Simulation summary

Task: estimate the GGA-PBE result for CuInSe2 (Pmn21) (-2% biaxial strain in the (010) plane).
Answer: longest Se–X distance (X = first-shell neighbor) 2.710 Å and strain component in the direction normal to (010) 1.760 %